{"formula": "the reaction AlF* + H* → Al* + HF* on Al-terminated D023-ZrAl3(110)", "xc": "rev-vdW-DF2", "remark": "a lower path, on which other bonds change too, may exist", "Al-F distance in the transition state (breaking bond) [Å]": 1.97, "F-H distance in the transition state (forming bond) [Å]": 1.19, "magnitude of the transition state's imaginary frequency (rigid slab) [cm-1]": 993, "net Bader charge on the adsorbate in the transition state [e]": -0.30, "zero-point correction to the forward barrier [eV]": -0.09}